DFT results

We ran r²SCAN-D4//PBE0-D3(BJ) on the gas-phase reaction MoO2F2 → MoO2F + F and found that its ΔH$_{diss}$(298 K) of the bond is 563.9 kJ/mol.
We ran transition-state theory on HSE06-D3(BJ)//r²SCAN+rVV10 on the reaction C4H11Si* + H* → C4H10 + H2Si* at a full inhibitor layer of butylsilane (bound by SiH3(nBu) + H* → SiC4H11* + H2; 2.7 per nm²) on amorphous Al2O3 with 7.2 OH per nm² (1.11 nm² cell) (remark: r2SCAN+rVV10 missed its lab check on layers' densities and losses; one patch of a glass that a learned potential made; the slab has a lower form; with estimated vibrations) and found that its log10 of the forward rate constant in s⁻¹ at 250 °C is -4.1.
When the gas-phase reaction Al(NH2)(NMe2)2 → Al(NH2)(NMe2) + NMe2 is calculated with r²SCAN-D4//PBE0-D3(BJ) (remark: not checked against measurements), the ΔH$_{diss}$(298 K) of the bond is 351.4 kJ/mol.
We ran CCSD(T)//ωB97X-D3(BJ) on the gas-phase EI fragmentation pathway CH$_{2}$FCHF + e⁻ → C$_{2}$H$_{3}$F + F⁺ + 2e⁻ (parent molecule: 1,2-difluoroethyl radical) (remark: not checked against measurements) and found that its thermochemical threshold E$_{th}$(0 K) is 19.21 eV.